{"compound": "C7H3F2N", "space_group": "P21/m, no. 11", "method": "rVV10", "E_form [eV per atom]": -0.30}
{"compound": "CuAu-ordered Ga2PAs", "space_group": "P-4m2", "method": "HSE06", "computed minimum direct band gap [eV]": 1.791, "experimental value": "GaP0.5As0.5 (alloy, F-43m): smallest direct gap = 2.04 eV (polycrystal, 1e+17 carriers per cm³, 300 K, electroreflectance)"}
{"compound": "Hg3S2Se", "space_group": "P63mc, no. 186", "method": "r2SCAN", "remark": "doubtful", "E_form [eV per atom]": -0.20}
{"compound": "Cd3Pt3Sc2Zr", "space_group": "Amm2, no. 38", "method": "PET-OMAD-S (machine-learned potential)", "atomic volume [Å³/atom]": 18.7}
{"compound": "AlRuBi2O6", "space_group": "R-3, no. 148", "method": "WC", "total magnetic moment per atom [μ_B/atom]": 0.10}
{"compound": "Mo2IrCo2Pt3", "space_group": "Pmm2", "method": "PBEsol", "longitudinal wave velocity of the polycrystalline aggregate [km/s]": 5.184, "aggregate shear-wave velocity V_S [km/s]": 2.695, "Debye characteristic temperature from elastic data [K]": 373.8}
{"compound": "BiAuSr", "space_group": "I41md, no. 109", "method": "TM", "remark": "doubtful: it includes the strain energy of another functional's geometry", "E_form [eV per atom]": -0.59}
{"compound": "GaNi5As", "space_group": "P4/mmm, no. 123", "method": "PBEsol", "atomic volume [Å³/atom]": 11.8}
{"compound": "MnSi", "space_group": "P213, no. 198", "system": "on the lattice of WSi", "method": "PBEsol+SOC", "total magnetic moment per atom [μ_B/atom]": 1.02, "experimental value": "unstrained MnSi (phase not stated): saturation moment per atom = 0.2 μB (spontaneous moment from magnetization)"}
{"compound": "Zn2Nb3", "space_group": "I4/mmm, no. 139", "method": "PET-MAD-S 1.6 (machine-learned potential)", "remark": "without LO-TO splitting", "highest phonon wavenumber at q = 0 (without LO–TO splitting) [cm⁻¹]": 215}
{"compound": "Pd2Pt2Co", "space_group": "I4/mmm, no. 139", "system": "at 10 GPa", "method": "v2-sregTM", "total magnetic moment per atom [μ_B/atom]": 0.60}
{"compound": "TbKCs2Cl6", "space_group": "P4/mmm, no. 123", "system": "P4/mmm order with 67% unlike pairs", "method": "r²SCAN50", "total magnetic moment per atom [μ_B/atom]": 0.60}
{"compound": "PtSe", "space_group": "R-3m, no. 166", "method": "r²SCAN+rVV10", "incompressibility [GPa]": 71}
{"compound": "GaPt2Fe", "space_group": "I4/mmm, no. 139", "method": "PBEsol", "density of states within about 0.2 eV of the Fermi energy [states/eV per atom]": 0.812, "average Fermi velocity [10⁵ m/s]": 2.972, "spin polarization near the Fermi level [%]": -69.57, "highest spin magnetic moment among all atomic sites [μB]": 2.892, "spin-orbit-induced magnetic anisotropy energy (positive for an easy axis) [meV atom⁻¹]": -0.653, "MAE per unit volume (positive for easy-axis anisotropy) [MJ/m³]": -7.514}
{"compound": "TaMnRhPt", "space_group": "Pmmm", "system": "spins parallel", "method": "r2SCAN", "highest spin magnetic moment among all atomic sites [μB]": 3.445}
{"compound": "Al2TiTa2W3", "space_group": "Pm, no. 6", "method": "EAM (force field)", "incompressibility [GPa]": 204}
{"compound": "C6H21GaN3P", "space_group": "Cc", "method": "HISS", "computed minimum direct band gap [eV]": 6.560}
{"compound": "CaSbO3", "space_group": "R-3, no. 148", "method": "r2SCAN", "photon energy at which the absorption coefficient reaches 10 μm⁻¹ [eV]": 2.480, "optical reflectivity at a wavelength of 589 nm [%]": 20.29, "refractive index n (λ = 589 nm)": 2.639, "extinction coefficient κ (λ = 589 nm)": 0.000, "refractive index n (λ = 193 nm)": 2.011, "extinction coefficient κ (λ = 193 nm)": 1.078}
{"compound": "AlCo", "space_group": "P213, no. 198", "method": "PET-OMat-S (machine-learned potential)", "E_form [eV per atom]": -0.42, "experimental value": "AlCo (B2, Pm-3m): formation enthalpy = -108.4 kJ/mol"}
{"compound": "MgB2GeO6", "space_group": "R-3, no. 148", "method": "evGW0@r²SCAN", "computed minimum direct band gap [eV]": 8.163}
{"compound": "C6H8I4Hg2N2", "space_group": "P-1, no. 2", "method": "r²SCAN+D4", "lowest ω_opt(Γ) (< 0 if imaginary) [cm⁻¹]": 15.34, "average high-frequency dielectric constant": 3.700, "polarization-averaged long-wavelength refractive index": 1.924}
{"compound": "WO2", "space_group": "Fm-3m, no. 225", "method": "r2SCAN", "density of states within about 0.2 eV of the Fermi energy [states/eV per atom]": 1.543, "average Fermi velocity [10⁵ m/s]": 1.927, "Voigt–Reuss–Hill shear modulus [GPa]": 27.81, "E_Hill [GPa]": 81.13, "single-crystal elastic constant C11 [GPa]": 327.8, "single-crystal elastic constant C12 [GPa]": 324.9}
{"compound": "Mn2HgS2Te", "space_group": "Imm2", "method": "PBEsol", "remark": "not the ground state", "computed VBM–CBM gap [eV]": 0.00}
{"compound": "GeTe2", "space_group": "P41212, no. 92", "method": "mBJ", "direction-averaged hole mass m_h (harmonic mean) [m_e]": 0.620}
{"compound": "PdHf", "space_group": "P4/nmm, no. 129", "system": "-1.5% biaxial strain in the (110) plane", "method": "HSE06", "computed VBM–CBM gap [eV]": 0.00}
{"compound": "wurtzite GaP", "system": "+1.5% shear strain between [1-100] and [0001]", "method": "GLLB-SC", "CBM effective mass [m_e]": 0.19, "experimental value": "GaP (F-43m): electron mass = 0.25 m_e (n-type, cyclotron mass, B along [100], pulsed-field cyclotron resonance)"}
{"compound": "Cu2La2O5", "space_group": "Pbam, no. 55", "method": "r2SCAN", "density of states within about 0.4 eV of the Fermi energy [states/eV per atom]": 0.240}
{"compound": "LiO2Cl", "space_group": "Cmcm, no. 63", "method": "vdW-DF2", "remark": "without LO-TO splitting", "highest phonon wavenumber at q = 0 (without LO–TO splitting) [cm⁻¹]": 714}
{"compound": "Ag2Te2Se", "space_group": "C2/m", "system": "-1.5% biaxial strain in the (001) plane", "method": "HSE06", "computed VBM–CBM gap [eV]": 0.00}
{"compound": "GaRuCl6", "space_group": "R-3, no. 148", "method": "r2SCAN", "total magnetic moment per atom [μ_B/atom]": 0.12}
{"compound": "AgRuF6", "space_group": "R-3, no. 148", "system": "-2.4% uniaxial strain along [0001]", "method": "PBEsol", "highest spin magnetic moment among all atomic sites [μB]": 1.971, "ΔE vs. the undeformed cell [meV atom⁻¹]": 0.419, "applied uniaxial stress (σ > 0 for tension) [GPa]": -0.390}
{"compound": "Mo15Ru", "space_group": "Pm-3m", "method": "PBEsol+DMFT", "max. long-lived d moment (PM state) [μB]": 0.173, "maximum instantaneous local moment of a d shell [μB]": 1.759, "quasiparticle mass enhancement": 1.128}